DFT results

crystal, system, theory, remark, result
bilayer of GaSe-type GaInSe2 (Se-In-Ga-Se from the bottom) on ZrSe2 midway between AbC AccA and AbC BaaB stacking, "sites lettered from the bottom, anions in capitals, strained to a common lattice", r²SCAN+rVV10, not checked against measurements, energy relative to AbC AccA stacking 20.61 meV per unit cell; interlayer spacing between the facing atomic planes 3.273 Å; electrostatic potential step (vacuum above minus below) 313.6 mV
a bilayer of GaSe-type Ga2SSe (S-Ga-Ga-Se from the bottom) on ZrS2 with its upper layer shifted 7/12 of the cell's long diagonal from AbC CbbC stacking, "sites lettered from the bottom, anions in capitals, strained to a common lattice, AbC AccA is at 1/3", r²SCAN+rVV10, not checked against measurements, energy relative to AbC AccA stacking 16.39 meV per unit cell; interlayer spacing between the facing atomic planes 3.186 Å; electrostatic potential step (vacuum above minus below) 227.0 mV
antiparallel bilayer of GaSe-type AlSe on SnS2 midway between AbC AccA and AbC BaaB stacking, "sites lettered from the bottom, anions in capitals, strained to a common lattice", LDA, not checked against measurements, energy relative to AbC AccA stacking 20.34 meV per unit cell; interlayer spacing between the facing atomic planes 3.121 Å; electrostatic potential step (vacuum above minus below) 123.1 mV
a bilayer of GaSe-type GaInS2 (S-Ga-In-S from the bottom) on SnS2 in AbC BaaB stacking, "sites lettered from the bottom, anions in capitals, strained to a common lattice", rev-vdW-DF2, not checked against measurements, energy relative to AbC AccA stacking 2.41 meV per unit cell; interlayer spacing between the facing atomic planes 3.012 Å; electrostatic potential step (vacuum above minus below) -344.8 mV; interlayer shear mode of rigid layers 17.2 cm-1; interlayer breathing mode of rigid layers 29.6 cm-1
a bilayer of GaSe-type Ga2SSe (S-Ga-Ga-Se from the bottom) on HfS2 in AbC BaaB stacking, "sites lettered from the bottom, anions in capitals, strained to a common lattice", LDA, not checked against measurements, energy relative to AbC AccA stacking 16.37 meV per unit cell; interlayer spacing between the facing atomic planes 2.985 Å; electrostatic potential step (vacuum above minus below) 168.7 mV; interlayer shear mode of rigid layers 11.9 cm-1; interlayer breathing mode of rigid layers 28.2 cm-1
antiparallel bilayer of GaSe-type AlS on HfS2 in AbC CbbC stacking, "sites lettered from the bottom, anions in capitals, strained to a common lattice", optB86b-vdW, not checked against measurements, energy relative to AbC AccA stacking 66.05 meV per unit cell; interlayer spacing between the facing atomic planes 3.592 Å; electrostatic potential step (vacuum above minus below) 147.0 mV